First-principles data

Formula  Space group  System  Method  Result
In2BiSb  P-4m2  -  hybrid DFT (HSE06)  calculated band gap 0.00 eV
SnSiN2  Ima2, orthorhombic  -  DFT (r2SCAN)  mean electronic relative permittivity 8.925; long-wavelength refractive index (mean over directions) 2.987
La6AgGa intermetallic  I4/mmm, tetragonal  (100) surface plane, 10.6 Å film  hybrid DFT (HSE06)  density of states within about 0.2 eV of the Fermi level 0.847 states/eV per atom
Pb5S2I6  C2/m, monoclinic  free-standing 2D crystal, 3 layers  hybrid DFT (HSE06)  mean electron mass 0.39 m_e
Au2Cu intermetallic  I4/mmm, tetragonal  (001) surface plane, 17.2 Å film  DFT (r2SCAN)  surface energy 0.83 J/m2
Ru5Ni6Co  Immm  -  vdW-DF2  density of states within about 0.4 eV of the Fermi level 1.525 states/eV per atom; spin polarisation near the Fermi level -3.11 %; largest spin moment on one atom 1.211 μB
γ-cupric molybdate  -  N_{O} center (site 6 of 12), 1 in 24  DFT (r2SCAN)  net spin moment of the cell 5 μB; largest spin moment on one atom 0.689 μB
YZr5Zn6 intermetallic  Immm, orthorhombic  (001) surface plane, 21.2 Å film  WC  work function 3.36 eV